Simulation summary

Formula  Space group  System  Method  Remark  Result
Nb4Mn4Ni4Tl3Ga  P-43m  using the Nb4Mn4Ni4Al3Ga cell parameters  HISS  -  calculated E_g 0.0 eV
barium calcium oxide BaCa5O6  C2/m  under biaxial strain of +3% in the (001) plane  hybrid DFT (HSE06)  -  calculated lowest direct bandgap 4.914 eV; strain energy 16.91 meV atom⁻¹; mean biaxial stress (tension positive) 5.845 GPa
Al2B3N3As2  R3m  using the Al2B3N3P2 cell parameters  vdW-DF2  -  mean density of states in a window of roughly ±0.2 eV centred on E_F 0.120 states/eV per atom
sodium copper selenide NaCuSe  P6_3/mmc  -  vdW-DF3-opt2  -  K_0 43 GPa
cesium sodium arsenide CsNa2As  Fm-3m  -  DFT-PBEsol  -  average volume per atom 28 Å³/atom
Ni-Cu-Al compound NiCuAl  Imma  -  DFT (r2SCAN)  -  mean density of states in a window of roughly ±0.2 eV centred on E_F 0.481 states/eV per atom
CaGe2O5  P-1  under biaxial strain of +1% in the (010) plane  hybrid DFT (HSE06)  -  calculated lowest direct bandgap 4.487 eV; strain energy 1.803 meV atom⁻¹; mean biaxial stress (tension positive) 2.806 GPa
MoWO6  P4mm  -0.8% uniaxial strain along [110]  DFT (r2SCAN)  -  strain energy 1.326 meV atom⁻¹; uniaxial stress (tension positive) -3.631 GPa
Ti-Mo compound TiMo  C2/m  -  hybrid DFT (HSE06)  -  mean density of states in a window of roughly ±0.2 eV centred on E_F 0.924 states/eV per atom
Rh5Pd  P-3m1  -  DFT (r2SCAN)  -  average volume per atom 14 Å³/atom
calcium palladium oxide CaPdO3  P6_3mc  -  DFT (LDA)  -  calculated lowest direct bandgap 1.686 eV
AlSb  R-3m  at 6 GPa  DFT (r2SCAN)  -  dilatation ΔV/V -8.046 %
rubidium rhenium chloride Rb2ReCl6  Fm-3m  -  hybrid DFT (HSE06)  -  magnetic moment per atom 0.3 Bohr magnetons per atom
LiBi  P4/mmm  -  DFT-PBEsol  -  mean density of states in a window of roughly ±0.2 eV centred on E_F 0.319 states/eV per atom; Fermi-surface average of v_F 13.67 10⁵ m/s
HgMn3Se3Te  P3m1  -  DFT-PBEsol  not the ground state  polycrystalline shear modulus in the Voigt-Reuss-Hill approximation 11.85 GPa; aggregate Young's modulus Y (VRH) 32.79 GPa; elastic stiffness coefficient c11 64.72 GPa; elastic stiffness coefficient c12 41.68 GPa; elastic stiffness coefficient c13 37.42 GPa; elastic stiffness coefficient c33 61.77 GPa
Hf-Fe-Co compound Hf3FeCo2  P4/mmm  -  PBEsol+SOC  -  mean density of states in a window of roughly ±0.2 eV centred on E_F 0.891 states/eV per atom; maximum local spin moment 0.562 μ_B; maximum on-site orbital magnetic moment (absolute value) 0.034 μ_B
Rb2TlPO4  Imm2  using the K2TlPO4 cell parameters  GW (G0W0@r2SCAN)  -  photon energy at which the absorption coefficient reaches 10 μm⁻¹ 6.218 eV; 589 nm reflectivity 7.393 %; refractive index n (λ = 589 nm) 1.747; extinction coefficient κ (λ = 589 nm) 0.000; refractive index n (λ = 193 nm) 2.361; extinction coefficient κ (λ = 193 nm) 0.351
Mo2Re2S5TeSe2  Pm  uniaxially strained by +1.5% along [100], zero transverse strain  DFT (r2SCAN)  -  mean density of states in a window of roughly ±0.4 eV centred on E_F 0.416 states/eV per atom
sodium zinc bromide Na2ZnBr4  Cmmm  under biaxial strain of -1% in the (001) plane  HSEsol  -  calculated E_g 4.4 eV
Hf-Fe-Cu compound Hf5Fe4Cu  P4/mmm  -  DFT-PBEsol  -  mean density of states in a window of roughly ±0.2 eV centred on E_F 0.473 states/eV per atom
RbKC2O2  Cmcm  -1.5% strain applied along the [010] axis  hybrid DFT (HSE06)  -  average volume per atom 18 Å³/atom
thallium silver cadmium sulfide TlAgCdS2  P2/c  using the KAgCdS2 cell parameters  DFT (LDA)  -  directionally averaged hole effective mass (harmonic mean) 0.864 m_0
La4PdPS2  P2/m  -  DFT (r2SCAN)  -  ⟨d_NN⟩ (Pd site, 6-fold coordination) 3.019 Å
ReVS4  R3m  -  r2SCAN+D3(BJ)  -  mean density of states in a window of roughly ±0.2 eV centred on E_F 0.842 states/eV per atom